Computed values

| Crystal | Case | Theory | Remark | Energy of formation from NH3(g) and H2(g) [eV] | Adsorption energy difference from the bare surface (positive if weaker) [eV] |
|---|---|---|---|---|---|
| NH2 adsorbed on the Ru(10-15) surface precovered with 5.9 × 10^14 C2H5/cm² | supercell area of 1.35 nm² | optB88-vdW//rev-vdW-DF2 | the same calculation in rev-vdW-DF2 missed its lab check on clean surfaces; the layer has a lower arrangement that the search missed; the search may have missed a lower arrangement of the layer | -0.63 | 0.66 |